DFT results

β-silicon carbide, C-site Ti, charge +1, 1 unpaired electron, Ti relaxed off the site, like an interstitial beside a vacancy, no free-carrier scattering by PBEsol (partly with r2SCAN force constants) + T-matrix and Boltzmann transport (remark: the same calculation in r2SCAN missed its lab check on dopants that give free carriers; the defect's scattering is probably a little low; leaves out scattering by the defect's spin or reorientation; may not be converged in the phonon mesh; from a small supercell, whose images affect the defect strongly; sensitive to a small gap between the defect's levels) → κ_L at 300 K with 1 × 10¹⁷ defects/cm³ 480 W/(m·K), phononic thermal conductivity at 300 K with 1 × 10¹⁸ defects per cubic centimeter 458 W/(m·K), κ_L at 300 K with 1 × 10¹⁹ defects/cm³ 343 W/(m·K), κ_latt(300 K) at a defect concentration of 1×10²⁰ cm⁻³ 172 W/(m·K)